{"formula": "monoclinic C₆H₁₂CuN₂O₄", "sg": "P2₁/c, monoclinic", "xc": "r2SCAN+rVV10", "conduction-band effective mass along a [m_e]": 17, "electron mass parallel to the b-axis [m_e]": 34}
{"formula": "triclinic C₁₀H₁₁Cl₂N₃Pd", "sg": "P1̄, triclinic", "xc": "r2SCAN+rVV10", "electron effective mass at 17° from [101] [m_e]": 6.0, "m_e* at 9° from the (010) plane normal [m_e]": 19, "effective mass of electrons at an angle of 21° to the crystallographic a axis [m_e]": 33}
{"formula": "hexagonal ZnMg₈N₆", "sg": "P6₃/mcm, hexagonal", "xc": "DFT-r2SCAN", "effective mass of conduction electrons within the a–b plane [m_e]": 0.21, "m_e*[001] [m_e]": 0.19}
{"formula": "orthorhombic CrLaS₃", "sg": "Pnma, orthorhombic", "xc": "DFT-r2SCAN", "electron mass parallel to the b-axis [m_e]": 0.40, "conduction-band effective mass along a [m_e]": 0.66, "m_e*[001] [m_e]": 0.93}
{"formula": "rhombohedral Zn₂Ag₂KCl₇", "sg": "R32, rhombohedral", "xc": "r2SCAN+rVV10", "effective mass of conduction electrons within the a–b plane [m_e]": 0.44, "m_e*[001] [m_e]": 0.67}
{"formula": "triclinic CaFe₄P₄O₁₆", "sg": "P1, triclinic", "xc": "r2SCAN+U", "conduction-band effective mass along a [m_e]": 33}
{"formula": "trigonal Mn₂NaRb₃O₈", "sg": "P3̄m1, trigonal", "xc": "r2SCAN+U", "effective mass of conduction electrons within the a–b plane [m_e]": 4.0, "m_e*[001] [m_e]": 8.2}
{"formula": "tetragonal Nb₂LaRb₂O₇Cl", "sg": "P4/mmm, tetragonal", "xc": "DFT-r2SCAN", "effective mass of conduction electrons within the a–b plane [m_e]": 0.38}